oxygen interstitial close to the amorphous HfO2/amorphous In2O3 interface, at a depth of 2.5 Å in amorphous HfO2 from interface 1, bonded to 2 Hf + 1 O for q = +2 and to 3 Hf for q = -2 by TASK (remark: one site in one model; the defect moves or rebonds away from this site; the same calculation in HSE06 missed its lab check) -> effective correlation energy U (charge 0) 0.73 eV
O vacancy with added H near the amorphous Hf0.5Zr0.5O2/amorphous SiO2 interface, z = 0.3 Å into amorphous Hf0.5Zr0.5O2, with z = 0 at interface 1 by r²SCAN (remark: one site in one model; a lower structure may be missing; not checked against measurements) -> passivation reaction energy (negative if exothermic) exchanging atoms with H2 molecules (Fermi level at mid-gap of amorphous Hf0.5Zr0.5O2) -0.63 eV